Relaxed structures from a DFT study of an adlayer of atomic Cl on Al-terminated Ni2Al3(10-11)

They can include metastable forms and reference structures, such as a clean host or a free molecule. Learned potentials proposed many of the starting structures, and made any amorphous part.

A slab (Al60Cl16Ni30), relaxed in rev-vdW-DF2 with the first 50 atoms held:
106
Lattice="11.7163 0 0 -5.5533 10.3166 0 0 0 25" pbc="T T F"
Al 5.361 1.13 6
Al 1.908 3.193 6
Al -1.546 5.256 6
Al 6.716 7.32 6
Al 3.262 9.383 6
Al 2.685 0.572 6.107
Al 8.154 1.882 6.054
Al -0.769 2.635 6.107
Al 4.7 3.946 6.054
Al 7.493 4.698 6.107
Al 1.246 6.009 6.054
Al 4.039 6.762 6.107
Al -2.208 8.072 6.054
Al 0.585 8.825 6.107
Al 6.055 10.136 6.054
Ni 9.837 0.777 7.418
Ni 6.383 2.841 7.418
Ni 2.929 4.904 7.418
Ni -0.524 6.967 7.418
Ni -3.978 9.031 7.418
Ni 7.162 0.221 7.528
Ni 3.708 2.284 7.528
Ni 0.254 4.348 7.528
Ni -3.2 6.411 7.528
Ni 5.063 8.474 7.528
Al 2.598 0.427 8.839
Al -0.856 2.49 8.839
Al 7.407 4.553 8.839
Al 3.953 6.617 8.839
Al 0.499 8.68 8.839
Al 5.391 1.179 8.892
Al 8.184 1.932 8.946
Al 1.937 3.243 8.892
Al 4.73 3.995 8.946
Al -1.517 5.306 8.892
Al 1.276 6.059 8.946
Al 6.746 7.369 8.892
Al -2.178 8.122 8.946
Al 3.292 9.433 8.892
Al 6.085 10.185 8.946
Ni 7.074 0.074 10.257
Ni 3.62 2.138 10.257
Ni 0.166 4.201 10.257
Ni -3.287 6.264 10.257
Ni 4.975 8.328 10.257
Ni 0.945 1.582 10.366
Ni 9.207 3.645 10.366
Ni 5.753 5.708 10.366
Ni 2.299 7.771 10.366
Ni -1.155 9.835 10.366
Al 8.059 1.768 11.638
Al -0.884 2.484 11.646
Al 1.206 5.919 11.6
Al -2.242 7.988 11.627
Al 5.398 1.261 11.702
Al 1.983 3.303 11.688
Al 4.64 3.873 11.696
Al 7.39 4.592 11.733
Al 3.975 6.641 11.707
Al 0.565 8.789 11.711
Al 3.355 9.486 11.744
Al 6.032 10.006 11.739
Al 2.634 0.483 11.848
Al 6.811 7.416 11.781
Al -1.479 5.293 11.888
Ni 9.018 3.405 13.021
Ni -0.409 7.079 12.986
Ni 0.79 1.499 13.059
Ni 2.226 7.624 13.118
Ni 9.861 0.873 13.184
Ni 6.381 2.914 13.242
Ni 2.95 4.97 13.168
Ni 5.653 5.628 13.233
Ni -1.209 9.672 13.188
Ni -3.823 9.02 13.375
Al 1.836 3.186 14.325
Al 5.452 1.093 14.365
Al -0.855 2.753 14.399
Al 0.984 5.795 14.394
Al -2.23 7.382 14.367
Al 0.452 8.556 14.538
Al 3.171 9.444 14.47
Al 8.138 1.831 14.601
Al 3.829 6.638 14.6
Al 6.631 7.421 14.572
Al 0.173 0.007 14.749
Al 4.609 3.928 14.715
Al 7.324 4.562 14.669
Al -2.457 10.056 15.226
Cl -2.575 5.406 15.641
Cl 4.725 9.6 16.18
Cl 2.882 3.351 16.281
Cl 1.598 9.219 16.304
Cl 4.746 0.994 16.502
Cl -0.473 2.917 16.504
Cl 6.003 4.253 16.527
Cl 0.557 5.969 16.491
Cl -1.674 8.284 16.558
Cl 1.512 0.387 16.654
Cl 3.715 6.605 16.73
Cl 6.9 7.37 16.72
Cl 8.176 1.961 16.753
Cl -2.229 5.74 19.161
Al -1.726 7.766 19.284
Cl 0.283 8.313 19.511
Cl -3.196 9.177 19.758

A slab (Al60Cl16Ni30), relaxed in rev-vdW-DF2 with the first 50 atoms held:
106
Lattice="11.7163 0 0 -5.5533 10.3166 0 0 0 25" pbc="T T F"
Al 5.361 1.13 6
Al 1.908 3.193 6
Al -1.546 5.256 6
Al 6.716 7.32 6
Al 3.262 9.383 6
Al 2.685 0.572 6.107
Al 8.154 1.882 6.054
Al -0.769 2.635 6.107
Al 4.7 3.946 6.054
Al 7.493 4.698 6.107
Al 1.246 6.009 6.054
Al 4.039 6.762 6.107
Al -2.208 8.072 6.054
Al 0.585 8.825 6.107
Al 6.055 10.136 6.054
Ni 9.837 0.777 7.418
Ni 6.383 2.841 7.418
Ni 2.929 4.904 7.418
Ni -0.524 6.967 7.418
Ni -3.978 9.031 7.418
Ni 7.162 0.221 7.528
Ni 3.708 2.284 7.528
Ni 0.254 4.348 7.528
Ni -3.2 6.411 7.528
Ni 5.063 8.474 7.528
Al 2.598 0.427 8.839
Al -0.856 2.49 8.839
Al 7.407 4.553 8.839
Al 3.953 6.617 8.839
Al 0.499 8.68 8.839
Al 5.391 1.179 8.892
Al 8.184 1.932 8.946
Al 1.937 3.243 8.892
Al 4.73 3.995 8.946
Al -1.517 5.306 8.892
Al 1.276 6.059 8.946
Al 6.746 7.369 8.892
Al -2.178 8.122 8.946
Al 3.292 9.433 8.892
Al 6.085 10.185 8.946
Ni 7.074 0.074 10.257
Ni 3.62 2.138 10.257
Ni 0.166 4.201 10.257
Ni -3.287 6.264 10.257
Ni 4.975 8.328 10.257
Ni 0.945 1.582 10.366
Ni 9.207 3.645 10.366
Ni 5.753 5.708 10.366
Ni 2.299 7.771 10.366
Ni -1.155 9.835 10.366
Al -0.896 2.463 11.601
Al 2.594 0.401 11.683
Al 8.076 1.767 11.664
Al 4.63 3.874 11.675
Al 7.417 4.555 11.683
Al 1.182 5.896 11.731
Al 6.834 7.429 11.732
Al -2.257 7.978 11.725
Al 0.518 8.709 11.694
Al 3.312 9.496 11.742
Al 5.982 10.016 11.664
Al 5.373 1.239 11.784
Al 4.02 6.719 11.798
Al 1.967 3.262 11.928
Al -1.49 5.293 11.913
Ni 0.785 1.434 12.976
Ni 9.075 3.444 13.049
Ni 5.755 5.598 13.051
Ni -0.478 7.15 13.102
Ni 9.925 0.885 13.228
Ni 6.47 2.899 13.222
Ni 3.041 5.055 13.174
Ni 2.222 7.616 13.162
Ni -1.244 9.72 13.243
Ni -4.005 9.182 13.272
Al -0.594 2.968 14.196
Al 2.688 1.117 14.299
Al 6.088 7.598 14.321
Al 3.426 9.32 14.445
Al 4.679 3.969 14.525
Al 7.497 4.769 14.493
Al 0.657 8.826 14.483
Al 5.511 1.122 14.557
Al 8.19 1.78 14.59
Al 11.653 0.005 14.696
Al -2.465 8.295 14.783
Al 1.774 6.029 14.968
Cl -2.725 6.108 15.659
Cl 0.346 4.238 15.825
Cl 6.076 4.284 16.374
Cl 0.416 7.513 16.365
Cl 8.921 2.451 16.669
Cl 0.194 0.635 16.767
Al 3.16 0.991 16.834
Cl 6.123 7.466 16.815
Cl 5.495 0.947 16.892
Cl 3.212 9.303 16.93
Cl -2.509 9.006 17.044
Cl 3.042 5.744 17.084
Al 4.159 7.522 17.798
Cl 2.731 2.142 18.541
Cl -1.8 4.761 18.98
Al 8.881 2.918 19.095
Cl 6.831 3.019 19.568
Cl 9.94 1.24 19.797
Cl 4.302 7.535 19.863
